Computed values

silanol-terminated SiO₂ (α-cristobalite, (101) face) with 4.9 single ≡Si–OH sites per nm², C atom (in C4H12NO3Si; bonded to 2 H, N and C) of the adsorbed product of the step O-SiH2(NEt2)* + O3 → O-SiH2(NEtCHMe-OOOH)* (earlier: SiH2(NEt2)2 binds at O-H and loses NEt2 as HNEt2), surface concentration Γ = 0.61 nm⁻² by HSE06 ΔSCF on r2SCAN+rVV10 geometries (remark: its lab check passed, but had no case like this; the product may have lower forms) -> core-level C 1s binding energy (from the vacuum level of the adsorbate-free surface, calibrated to one measured line) 291.43 eV
hydroxylated α-Al₂O₃(11̄02) (4.1 terminal OH/nm², 4.1 bridging OH/nm²), C atom (in C5H7O2; bonded to O and 2 C; one of 2 alike) of reacted acetylacetone (enol) (split into C5H7O2 (on Al) and H (on O)), surface concentration Γ = 0.82 nm⁻² by r2SCAN ΔSCF on r2SCAN+rVV10 geometries (remark: other products may be lower) -> core-level C 1s binding energy (from the vacuum level of the adsorbate-free surface, calibrated to one measured line) 292.32 eV
clean (001) face of HfO₂ in the monoclinic phase, C atom (bonded to 3 H and C, and to Hf of the surface; one of 2 alike) of intact adsorbed ZnEt2, surface concentration Γ = 0.95 nm⁻² by HSE06 ΔSCF on r2SCAN+rVV10 geometries (remark: its lab check passed, but had no case like this; the surface is metastable, as it has a lower form) -> core-level C 1s binding energy (from the vacuum level of the adsorbate-free surface, calibrated to one measured line) 290.63 eV
bare Ge(100), with buckled dimers (p(2×2)), C atom (in C4H13N2Si; bonded to 3 H and N; one of 4 alike) of the adsorbed product of the step SiH(NMe2)3 → SiH(NMe2)2* + NMe2*, coverage 0.78 per nm² by PBEsol ΔSCF on r2SCAN+rVV10 geometries (remark: its lab check passed, but had no case like this; the product may have lower forms) -> core-level C 1s binding energy (from the vacuum level of the adsorbate-free surface, calibrated to one measured line) 290.68 eV